DFT results

When HfTi2BaO6 (space group P4/mmm) (at 8 GPa) is calculated with revTPSS, the density of states within about 0.2 eV of the Fermi level is 0.443 states/eV per atom.